DFT results

Bi6 S1 Se2 Te6, sheet | GGA-PBEsol (remark: doubtful: it includes the strain energy of another functional's geometry) | mixing energy relative to isostructural Bi2Te2Se and Bi2Te2S sheets 2.346 meV per atom
Bi6 S2 Se1 Te6, sheet | GGA-PBE (remark: doubtful: it includes the strain energy of another functional's geometry) | mixing energy relative to isostructural Bi2Te2Se and Bi2Te2S sheets 2.249 meV per atom